{"formula": "monoclinic N6ScY2Zr3", "sg": "C2/m", "xc": "HISS", "DOS near E_F (about ±0.4 eV) [states/eV per atom]": 0.185}
{"formula": "Y2SnN", "sg": "R-3m", "case": "neutral Sn vacancy, 28-atom cell", "xc": "GGA-PBEsol", "DOS near E_F (about ±0.4 eV) [states/eV per atom]": 0.394}
{"formula": "tetragonal Al2Hf2Ni3Pd", "sg": "P-4m2", "xc": "HISS", "DOS near E_F (about ±0.4 eV) [states/eV per atom]": 0.443}
{"formula": "rhombohedral Ge2Si13Yb9", "sg": "R3", "case": "two widely spaced dopants", "xc": "HSEsol", "remark": "doubtful", "DOS near E_F (about ±0.4 eV) [states/eV per atom]": 0.380}